## LuCoMnSi2 (I-4m2)
DFT-PBE results
remark: without LO-TO splitting
highest-frequency Γ mode without LO–TO splitting: 394 cm^-1